Simulation summary

With DFT (r2SCAN), we obtain for a (001)-cut slab of AgFe2S3 (t ≈ 11 Å, outermost S atoms replaced with Te) (remark: doubtful) a D(E) averaged from about 0.2 eV below to about 0.2 eV above EF of 0.355 states/eV per atom, a spin polarisation near the Fermi level of 52.04 % and a maximum site-projected spin moment of 2.937 Bohr magnetons.

Calculations on a neutral Y vacancy (next to 16 Ga) in Ga7PdY2 (space group #99) (cell size N_atoms = 30) with DFT (r2SCAN) yield a mean outward displacement of first-shell atoms from the defect site of -0.025 Å and a greatest distance moved by any host atom of 0.076 Å.

Calculations on Hf2Zr3Al (space group Amm2) with rMS-RPBEl yield a volume per atom of 22 Å^3/atom.

Calculations on Co3PdNi (space group R3m) with DFT-PBEsol yield a bulk modulus B0 of 225 GPa.

With hybrid DFT (HSE06), we obtain for the (100) surface of Zr2AuC (space group Cmcm) (6.5 Å film) (remark: doubtful: it includes the strain energy of another functional's geometry) a specific surface energy of 2.2 J/m^2.

Calculations on Rh2YB2C (100) (space group #139) (3.7 Å thick) with DFT (r2SCAN) yield a specific surface energy of 2.0 J/m^2.

Calculations on the (101) surface of CaSc4Zn5 (space group P4/mmm) (9.9 Å film) with r2SCAN+D3(BJ) yield a D(E) averaged from about 0.2 eV below to about 0.2 eV above EF of 0.895 states/eV per atom.

With DFT-PBEsol, we obtain for the (11-20) surface of Pt2Ni3Sn4 (space group P3m1) (8.3 Å film) a D(E) averaged from about 0.2 eV below to about 0.2 eV above EF of 0.623 states/eV per atom.

Calculations on LaAgGa2Al (space group I-4m2) with DFT (r2SCAN) yield a cell parameter a of 4.302 Å, a cell parameter along the c axis of 11.04 Å, a calculated density of 6.717 g/cc, a mean nearest-neighbour distance of 2.708 Å and a minimum atomic pair distance r_min of 2.498 Å.

Calculations on Ti4C3Bi (space group #194) with MN15-L yield a D(E) averaged from about 0.4 eV below to about 0.4 eV above EF of 0.451 states/eV per atom.

With r2SCAN+SOC, we obtain for a neutral Pd vacancy (site 4 of 7) in BiCuPd14 (space group #38) (relative to the pure elements, supercell of 32 atoms) (remark: doubtful: it includes the strain energy of another functional's geometry) a ΔEf of 1.3 eV.

With HSEsol, we obtain for Se replacing Te in BiPd2Te3 (space group #164) (1-in-18 replacement) a D(E) averaged from about 0.4 eV below to about 0.4 eV above EF of 0.389 states/eV per atom.

With DFT (r2SCAN), we obtain for Al7GaAs8 (space group #38) a calculated largest Eg near the Fermi energy of 1.804 eV and a calculated gap between the highest occupied and lowest unoccupied levels of 1.804 eV.

Calculations on Mg replacing Zn in antiperovskite ZnNi3C (1-in-8 replacement) with DFT (LDA) yield a D(E) averaged from about 0.4 eV below to about 0.4 eV above EF of 0.633 states/eV per atom.

With DD-RSH-CAM, we obtain for Bi replacing Se in CdMgSe2 (space group #115) (1-in-16 replacement) a calculated gap between the highest occupied and lowest unoccupied levels of 1.398 eV, a cell spin magnetic moment of 1 Bohr magnetons and a maximum site-projected spin moment of 0.321 Bohr magnetons.

With DFT (r2SCAN), we obtain for a neutral S vacancy (next to 1 Cd, 1 Mg and 2 Zn) in Zn4CdMgS6 (space group #146) (cell size N_atoms = 48) a calculated largest Eg near the Fermi energy of 2.588 eV and a calculated gap between the highest occupied and lowest unoccupied levels of 2.588 eV.

With SevenNet-l3i5 (machine-learned potential), we obtain for cubic VN a bulk modulus B0 of 326 GPa. In experiments on VN (B1, Fm-3m), the bulk modulus is 268 GPa (film on MgO substrate, may not reflect bulk value).

With SOGGA, we obtain for Sn replacing As (site 2 of 3) in Al2Ga5PAs6 (space group #119) (1-in-12 replacement) (remark: doubtful: it includes the strain energy of another functional's geometry) an energy of substitution of 1.4 eV.

Calculations on PbHg4Se5 (space group Imm2) with DFT-PBEsol yield a ΔHf of -0.2 eV/atom.

With BEEF-vdW, we obtain for Li replacing Cu (site 2 of 3) in Ga3Cu4MgCa2 (space group #21) (1-in-12 replacement) a D(E) averaged from about 0.4 eV below to about 0.4 eV above EF of 0.495 states/eV per atom.

With SG4, we obtain for ZrYB4 (11-20) (space group #191) (4.8 Å thick) (remark: doubtful: it includes the strain energy of another functional's geometry) a specific surface energy of 3.1 J/m^2.

With hybrid DFT (HSE06), we obtain for a neutral Sc vacancy (site 3 of 5) in Al3GaSc12 (space group #123) (cell size N_atoms = 32) a D(E) averaged from about 0.4 eV below to about 0.4 eV above EF of 1.020 states/eV per atom.

With hybrid DFT (HSE06), we obtain for Bi2MgO6 (001) (space group #136) (19.6 Å thick) a calculated energy band gap of 1.5 eV. Measurements on bulk Bi2MgO6 (P42/mnm) find an optical gap of 1.61 eV (diffuse reflectance).

With DFT-PBEsol, we obtain for P replacing O (4-fold site) in Al2K2O3F2 (space group #12) (1-in-12 replacement) a calculated gap between the highest occupied and lowest unoccupied levels of 0.782 eV.

Calculations on a neutral Zn-on-Mg antisite (next to 1 Ir, 3 Mg and 12 Zn) in Mg3IrZn8 (space group P3m1) (36-atom cell) with r2SCAN+SOC yield a D(E) averaged from about 0.4 eV below to about 0.4 eV above EF of 0.261 states/eV per atom.

Calculations on GaAl3Ca4O10 (space group #8) with MACE-MPA-0+D3(BJ) (machine-learned potential) yield a bulk modulus B0 of 146 GPa.

With DFT-PBEsol, we obtain for V2NAs (space group #194) a D(E) averaged from about 0.2 eV below to about 0.2 eV above EF of 0.721 states/eV per atom, a modulus of rigidity (Hill average) of 103.9 GPa, an E_VRH of 270.0 GPa, an elastic stiffness coefficient c11 of 336.0 GPa, an elastic stiffness coefficient c12 of 150.2 GPa and an elastic stiffness coefficient c13 of 170.0 GPa.

With optB88-vdW, we obtain for RuW2Ta3 (110) (space group #123) (9.0 Å thick) (remark: doubtful: it includes the strain energy of another functional's geometry) a specific surface energy of 3.0 J/m^2.

Calculations on a neutral Pt vacancy in PtRhCa6 (space group #163) (relative to the pure elements, supercell of 32 atoms) with vdW-DF-cx (remark: doubtful: it includes the strain energy of another functional's geometry) yield a ΔEf of 1.9 eV.

Calculations on P replacing Li in antifluorite Li2O (1-in-32 replacement) with DFT-PBEsol (remark: doubtful: a label or description may not fit the structure that was computed) yield an average distance from the dopant site to its 4 nearest neighbors of 2.063 Å.

With DD-PBE0, we obtain for a neutral Ga-on-Ti antisite defect in GaTiF5 (space group #15) (cell size N_atoms = 28) a calculated gap between the highest occupied and lowest unoccupied levels of 3.526 eV, a cell spin magnetic moment of 1 Bohr magnetons and a maximum site-projected spin moment of 0.236 Bohr magnetons.

Calculations on SnZn4Au3Ba2 (space group #21) with DFT (r2SCAN) yield a D(E) averaged from about 0.4 eV below to about 0.4 eV above EF of 0.469 states/eV per atom.